{"compound": "Al(N(CH3)2)2 adsorbed on Al/Ir-terminated IrAl(110)", "method": "rev-vdW-DF2", "shortest bond from adsorbate Al to surface Ir [Å]": 2.48, "shortest bond from adsorbate Al to surface Al [Å]": 2.65, "shortest bond from adsorbate N to surface Al [Å]": 2.16, "Al-N bond length within the adsorbate [Å]": 1.91, "C-N bond length within the adsorbate [Å]": 1.48}